{"formula": "In2AlGaSe6", "sg": "P1, #1", "case": "at 8 GPa", "xc": "r2SCANh", "calculated smallest direct gap [eV]": 2.117}
{"formula": "SnHf2SiO8", "sg": "Immm", "case": "on the lattice of SnGe2SiO8", "xc": "HSE06", "calculated smallest direct gap [eV]": 4.294}